Calculated properties

Q: What does r2SCAN give for a Zn atom (neighbours O at 1.92, 1.95, 1.97 and 2.13 Å; nearest metal Zn at 2.94 Å; 2.45 Å from the defect) at interstitial H (charge +1; as a hydroxyl; nearest metals Zn at 2.4 Å, Zn at 2.4 Å, Zn at 2.5 Å, Zn at 2.8 Å and Zn at 2.8 Å) in non-crystalline In-Zn oxide of metal composition In:Zn = 1:5 (remark: not checked against measurements; a learned potential made the glass; without the cell's charged background, about 0.2 eV higher per unit of positive charge; with the core hole its sign may differ)?
A: The initial-state Zn 1s binding-energy shift (relative to its element's mean in the defect-free film) is -0.08 eV and the initial-state Zn 1s binding-energy shift (relative to the same atom without the defect) is -0.73 eV.